Within r2SCAN+rVV10, tantalum-site molybdenum in Li2TaNbO6 [R3] (1 of 4 replaced) (remark: doubtful) is found to have a net spin moment of the cell of 1 μB.
Within HSEsol, P substituting for C (site 6 of 6) in SnSi5C6 [P3m1] (1 in 24) (remark: doubtful) is found to have a net spin moment of the cell of 0.500 μB and a largest spin moment on one atom of 0.007 μB.
Within DFT (PBEsol), a neutral In vacancy (site 1 of 2) in InGaN2 [P3m1] (32-atom cell) (remark: doubtful: the moment doesn't fit the electron count, so bands are partly filled on this k-mesh) is found to have a net spin moment of the cell of 2.341 μB and a largest spin moment on one atom of 0.429 μB.
Within hybrid DFT (HSE06), antimony-site tin in In2AlAs2Sb [P3m1] (at a (0001) biaxial strain of -1.6% (ordered structure's axes), site fraction 1/4) (remark: doubtful) is found to have a net spin moment of the cell of 0.022 μB and a largest spin moment on one atom of 0.005 μB.
Within DFT (r2SCAN), a neutral Mg vacancy (site 1 of 2) in Mg2SnGeO6 [R3] (40-atom cell) is found to have a net spin moment of the cell of 2 μB and a largest spin moment on one atom of 0.319 μB.
Within DFT (PBE), a neutral missing gallium atom (next to 4 P) in ordered GaP0.75As0.25 [Amm2] (32-atom supercell) (remark: doubtful) is found to have a net spin moment of the cell of 1.013 μB.
Within DFT (r2SCAN), N substituting for O (site 1 of 2) in GeSiO4 [C2221] (1 in 16) is found to have a net spin moment of the cell of 1 μB and a largest spin moment on one atom of 0.570 μB.
A neutral missing nitrogen atom (site 4 of 8) in ordered Ge1.5Si1.5N4 [Pm] (28-atom supercell) was studied in DFT (LDA) (remark: doubtful), where its net spin moment of the cell equals 0.000 μB and its largest spin moment on one atom equals 0.000 μB.
Within DFT (PBE), silicon-site indium in Mg2GeSiO6 [R3] (1 of 4 replaced) is found to have a net spin moment of the cell of 1 μB and a largest spin moment on one atom of 0.078 μB.
Within DFT (PBEsol), a neutral native fluorine interstitial in BaPbF6 [R-3m] (+1.6% biaxial strain in the (0001) plane, 24-atom supercell) is found to have a net spin moment of the cell of 1 μB and a largest spin moment on one atom of 0.361 μB.
Bismuth-site tin (next to 6 S) in MnBi2S2Te2 [R3m] (x_Sn = 12.5%) was studied in DFT (LDA), where its net spin moment of the cell equals 19 μB and its largest spin moment on one atom equals 4.561 μB.
Sulfur-site chlorine (site 1 of 3) in ordered CdS0.6Se0.4 [R3m] (x_Cl = 16.7%) was studied in PBE+D2 (remark: doubtful), where its net spin moment of the cell equals 0.167 μB and its largest spin moment on one atom equals 0.026 μB.
Within r2SCAN+rVV10, bromine-site tellurium (next to 2 Cd) in CdMgBr2I2 [Pmm2] (x_Te = 25%) is found to have a net spin moment of the cell of 1 μB and a largest spin moment on one atom of 0.472 μB.
A neutral missing yttrium atom in YSc2InN4 [R3m] (32-atom supercell) was studied in DFT (PBE) (remark: doubtful), where its net spin moment of the cell equals 0.467 μB and its largest spin moment on one atom equals 0.177 μB.
Within DFT (PBEsol), a neutral Ge interstitial in beta-Ge3N4 [P63/m] (28-atom cell) (remark: doubtful: the moment doesn't fit the electron count, so bands are partly filled on this k-mesh) is found to have a net spin moment of the cell of 0.696 μB and a largest spin moment on one atom of 0.128 μB.
Iron-site cobalt in orthorhombic FeS2 (1 of 8 replaced) was studied in DFT (PBEsol) (remark: doubtful), where its net spin moment of the cell equals 0.284 μB and its largest spin moment on one atom equals 0.148 μB.
Carbon-site arsenic (site 2 of 6) in ZrSiC2 [P3m1] (1 of 24 replaced) was studied in DFT (PBEsol) (remark: doubtful: the moment doesn't fit the electron count, so bands are partly filled on this k-mesh), where its net spin moment of the cell equals 0.501 μB and its largest spin moment on one atom equals 0.018 μB.
A neutral O vacancy (3-fold site) in KCuNb2O6 [R32] (40-atom cell) was studied in DFT (PBEsol) (remark: doubtful), where its net spin moment of the cell equals 0.496 μB and its largest spin moment on one atom equals 0.072 μB.
A neutral antimony antisite on the indium site (site 6 of 6) in In6AsSb5 [P3m1] (36-atom supercell) was studied in DFT (LDA) (remark: doubtful), where its net spin moment of the cell equals 0.199 μB and its largest spin moment on one atom equals 0.042 μB.
Nitrogen-site carbon (next to 1 Ga and 3 In) in InGaAlN3 [P3m1] (1 of 18 replaced) was studied in DFT (LDA) (remark: doubtful: the moment doesn't fit the electron count, so bands are partly filled on this k-mesh), where its net spin moment of the cell equals 0.750 μB and its largest spin moment on one atom equals 0.354 μB.
A neutral missing boron atom (next to 5 B and 1 C) in rhombohedral B4C (60-atom supercell) was studied in DFT (r2SCAN), where its net spin moment of the cell equals 1 μB and its largest spin moment on one atom equals 0.094 μB.
Within revPBE, oxygen-site nitrogen (next to 1 W) in ordered W0.5Mo0.5O3 [P4mm] (x_N = 16.7%) is found to have a net spin moment of the cell of 1 μB and a largest spin moment on one atom of 0.548 μB.
Within PW91, Mo substituting for Ta in Ta2O5 [Cmmm] (1 in 8) is found to have a net spin moment of the cell of 1 μB and a largest spin moment on one atom of 0.742 μB.
Silicon-site aluminum in 2H-SiC [P63mc] (25% Al-doped, under -0.5% (0001) epitaxial strain) was studied in hybrid DFT (HSE06) (remark: doubtful), where its net spin moment of the cell equals 0.280 μB and its largest spin moment on one atom equals 0.130 μB.
Cadmium-site aluminum (next to 4 Se) in ordered CdSe0.75Te0.25 [Pmm2] (x_Al = 25%) was studied in DFT (PBEsol) (remark: doubtful), where its net spin moment of the cell equals 0.129 μB and its largest spin moment on one atom equals 0.023 μB.
A neutral missing rhodium atom in RhF3 [R-3c] (32-atom supercell) was studied in DFT (PBE), where its net spin moment of the cell equals 2.996 μB and its largest spin moment on one atom equals 0.587 μB.
A neutral missing gallium atom (site 1 of 4) in Ga2AlN3 [Cm] (24-atom supercell) was studied in DFT (PBE), where its net spin moment of the cell equals 3 μB and its largest spin moment on one atom equals 0.258 μB.
Within DFT (PBE), a neutral Ca interstitial in CaV2O6 [C2/m] (27-atom cell) is found to have a net spin moment of the cell of 2 μB and a largest spin moment on one atom of 0.350 μB.
Within DFT (PBE), a neutral Sc vacancy in In2ScGaO6 [R3] (40-atom cell) is found to have a net spin moment of the cell of 3 μB and a largest spin moment on one atom of 0.452 μB.
Within PW91, a neutral missing lanthanum atom (site 2 of 2) in SrLa2P2Cl2 [Cc] (28-atom supercell) (remark: doubtful) is found to have a net spin moment of the cell of 0.444 μB and a largest spin moment on one atom of 0.097 μB.
A neutral missing niobium atom in YNbO4 [P21] (24-atom supercell) was studied in DFT (PBE), where its net spin moment of the cell equals 0.979 μB and its largest spin moment on one atom equals 0.420 μB.
Within PBE+D3(BJ), a neutral S vacancy (site 2 of 3) in HfZrS3Se [P3m1] (24-atom cell) (remark: doubtful: the moment doesn't fit the electron count, so bands are partly filled on this k-mesh) is found to have a net spin moment of the cell of 1.11 μB and a largest spin moment on one atom of 0.152 μB.